Ti5TaAl2C4 [#164], neutral V_Ti center (site 1 of 3), vs. pure elements, 48 atoms/cell by N12 (remark: doubtful: it includes the strain energy of another functional's geometry) -> formation energy 5.46 eV
Zr2Sn3S3Se7 [#8], neutral F_i center, vs. pure elements, 30 atoms/cell by HSE06+D3(BJ) (remark: doubtful: it includes the strain energy of another functional's geometry) -> formation energy -2.60 eV